Computed values

compound, space group, functional, mean bond length between the Fe site and its 9 nearest neighbours [Å]
InFeY, "C2/m, #12", r2SCAN, 2.759